At the vdW-DF2 level, tetragonal ordered Ge0.5Si2Sn0.5C2 (I-4, No. 82) shows a bulk modulus of 130 GPa.